RPBE gives Ta diffusion along the Σ11 (113)[1-10] symmetric tilt grain boundary in fcc Rh (remark: the same calculation in r2SCAN missed its lab check) a migration barrier of the Ta_Rh–V_Rh complex in the [1-10] direction of 0.82 eV and a migration barrier of the Ta_Rh–V_Rh complex in the [33-2] direction of 1.77 eV.